tetragonal ordered Zr0.75Ti0.25O2 in I-42m was studied in r²SCAN, of the electrons alone, at long wavelengths, where its real part of the refractive index equals 2.293 and its Δn equals 0.142.
half-Heusler LiMgP in F-43m was studied in r²SCAN, where its calculated minimum direct band gap equals 3.11 eV.
Within r²SCAN, tetragonal LuCa2O2N in I4/mmm is found to have a net magnetization of 0.00 μ_B/atom.
Within r²SCAN, Reuss's bound at 300 K, M-neodymium tantalate is found to have a r2SCAN Reuss-averaged bulk modulus at 300 K of 136.2 GPa.